Task: estimate the RPBE result for TaNbC2 (P-6m2) ((0001)-plane biaxial strain: +0.75%).
Answer: calculated band gap 0.00 eV

Task: estimate the MS2 result for a sheet of VS2.
Answer: largest spin moment on one atom 0.879 μB

Q: What does PET-OMat-S (machine-learned potential) give for Hf2ZrV (Imm2)?
A: The formation energy is 0.14 eV/atom.

Q: What does AM05 give for tiemannite (HgSe)?
A: The longitudinal speed of sound in a polycrystal is 2.939 km/s, the transverse speed of sound in a polycrystal is 1.383 km/s and the elastic Debye temperature is 150.3 K.
Experiment gives HgSe (F-43m) a Debye temperature of 152 K (zinc blende, from elastic constants).

Task: estimate the MACE-MPA-0+D3(BJ) (machine-learned potential) result for Li2TaPO6 (P4/m).
Answer: lowest optical phonon at the zone centre (negative if imaginary) -506.8 cm⁻¹

Task: estimate the PET-OMat-S (machine-learned potential) result for Ga3P2As (Imm2) (cell parameters taken from In3P2As).
Answer: bulk modulus 17 GPa

Task: estimate the LDA result for V2WMoS8 (P-6m2) ((0001)-plane biaxial strain: +1.5%).
Answer: density of states within about 0.4 eV of the Fermi level 0.395 states/eV per atom and largest spin moment on one atom 0.000 μB

Task: estimate the SevenNet-l3i5 (machine-learned potential) result for SnSiO4 (Cmmm) (remark: without LO-TO splitting).
Answer: highest zone-center phonon 800 cm-1

Q: What does r2SCAN give for Cs3Rb5O4 (Cm) (Cm order with 58% unlike pairs)?
A: The calculated band gap is 0.76 eV.

Task: estimate the PBE+D3(BJ) result for ZrPtS4 (P2/m) ((100)-plane biaxial strain: -1%).
Answer: hole mass (harmonic mean over directions) 0.520 m_e, energy relative to the unstrained cell 1.984 meV/atom and mean in-plane stress, positive in tension -1.467 GPa

Task: estimate the PBE result for Hf3TiN4 (Pm-3m) (+0.5% [111] uniaxial strain).
Answer: calculated band gap 0.00 eV

Task: estimate the LDA result for Pb2HfTiO6 (P4/mmm) (remark: doubtful: it includes the strain energy of another functional's geometry).
Answer: formation energy -2.66 eV/atom

Task: estimate the HSE06 result for bismuthinite (Bi2S3) (Pnma) ((001)-plane biaxial strain: -1.2%).
Answer: calculated smallest direct gap 2.067 eV
As measured, Bi2S3 (Pnma) has a smallest direct gap of 1.7 eV (electrodeposited film).

Q: What does SevenNet-0 (machine-learned potential) give for Pt2Ni2SiGe3 (Pm)?
A: The bulk modulus is 129 GPa.

Task: estimate the GFN1-xTB (tight binding) result for laitakarite (Bi4Se3) (under biaxial strain of +3% in the (11-20) plane, other dimensions fixed).
Answer: energy relative to the unstrained cell 22.05 meV/atom and mean in-plane stress, positive in tension 3.590 GPa

Q: What does PBEsol give for Mo2Pt3Pd (Pmm2) (+1% biaxial strain in the (001) plane)?
A: The lattice constant a is 2.768 Å, the lattice constant b is 3.963 Å, the lattice constant c is 8.180 Å, the density is 16.35 g/cm³, the mean distance to the nearest neighbour is 2.703 Å and the shortest distance from Pt to its first shell of neighbours is 2.677 Å.